Computed values

## GeSn5N8 (space group F-43m, cubic), neutral germanium-on-tin antisite defect (Ge_Sn) (4-fold site), 28-atom cell
GGA-PBEsol results
average nearest-neighbor outward relaxation at the defect site: -0.123 angstrom
maximum displacement of a host atom from its unrelaxed position: 0.124 angstrom

## Sr2ZrTiO6 (space group I4/m, tetragonal), neutral vacancy on the zirconium sublattice (V_Zr), 40-atom cell
r²SCAN results
average nearest-neighbor outward relaxation at the defect site: 0.033 angstrom
maximum displacement of a host atom from its unrelaxed position: 0.551 angstrom

## La2Y2Lu2O9 (space group P3m1, trigonal), neutral vacancy on the oxygen sublattice (V_O) (next to 1 Lu and 3 Y), 45-atom cell
GGA-PBE results
average nearest-neighbor outward relaxation at the defect site: 0.008 angstrom
maximum displacement of a host atom from its unrelaxed position: 0.073 angstrom

## Ga2AlAs2Sb (space group Cm, monoclinic), neutral arsenic-on-aluminum antisite defect (As_Al) (site 1 of 2), 36-atom cell
GGA-PBE results
average nearest-neighbor outward relaxation at the defect site: 0.118 angstrom
maximum displacement of a host atom from its unrelaxed position: 0.172 angstrom